Crystal	System	Functional	Remark	Result
(111)-oriented germanium in which every top surface atom carries one H atom	etch step (*Ge)GeHF2 + HF(g) + H2O(g) → *GeH + GeHF3(g) + H2O(g) (HF breaking the last Ge-Ge back bond, with H2O as the proton's relay), computational cell spanning 1.25 nm² in the surface plane	r2SCAN+rVV10	this method missed its lab check on barriers; a lower path may exist	activation energy Ea with respect to the adsorbed reactant state 1.66 eV; TS energy relative to isolated reactants 0.63 eV; backward activation energy Ea,b (adsorbed products as reference) 0.99 eV
α-cristobalite SiO₂(101) at a hydroxyl coverage of 4.9 nm⁻² (one OH per silanol Si)	reaction Sn-O-H* + Ti(OMe)4 → Sn-O-Ti(OMe)3* + MeOH (next cycle's ligand exchange; following O-H* + SnCl4 → O-SnCl3* + HCl and then O-SnCl3* + H2O → O-SnCl2(OH)* + HCl and then O-SnCl2(OH)* + H2O → O-SnCl(OH)2* + HCl and then O-SnCl(OH)2* + H2O → O-Sn(OH)3* + HCl; the grafted Sn is bonded to one O and one OH of the surface), calculated in a cell of 1.63 square nanometers	HSE06-D3(BJ)//r2SCAN+rVV10	r2SCAN+rVV10 missed its lab check on barriers; a lower path may exist; other bonds change too; the starting surface has a lower form	reaction barrier with respect to the adsorbed initial state 0.84 eV; TS energy relative to isolated reactants -1.05 eV; reverse energy barrier from the product state before desorption 0.30 eV; overall barrier height including desorption, max(Ej − Ei) over all states i and later states j 1.50 eV
Cl-terminated Si(100)-(2×1) (one Cl per dimer atom)	etch step Cl2(g) → Cl (held as an anion, near the surface but with no covalent bond to it) + Cl (on the site's neighbour Si and the site's own Si), with the surface's Si-Si (the named bond) parted (the first reaction of Cl2 near the Si-Si back bond of (*Ge)(*Si)SiCl2; once the site has reacted with 1 Cl2; Ge in place of one of the site's Si neighbours), computational cell spanning 1.18 nm² in the surface plane	RPBE//r2SCAN+rVV10	r2SCAN+rVV10 missed its lab check on barriers; another bond may react more easily; includes the strain of a crowded layer	activation energy Ea with respect to the adsorbed reactant state 1.37 eV; TS energy relative to isolated reactants 1.51 eV; energy barrier for the reverse reaction 0.16 eV; largest energy rise from any state to a later one on the reaction profile (overall barrier) 1.51 eV
β-Si₃N₄(0001) with 6.0 × 10¹⁴ NH₂/cm² and 6.0 × 10¹⁴ NH/cm²	etch step (*N)2(*NH)GeF + HCl(g) → (*N)2GeClF···*NH2 (HCl adding across the Ge-N back bond (to *NH); Ge in place of the reacting Si atom), computational cell spanning 1.50 nm² in the surface plane	r2SCAN+rVV10	this method missed its lab check on barriers; a higher saddle may lie on the way; a proton is already shared or passed in the adsorbed state	activation energy Ea with respect to the adsorbed reactant state 1.29 eV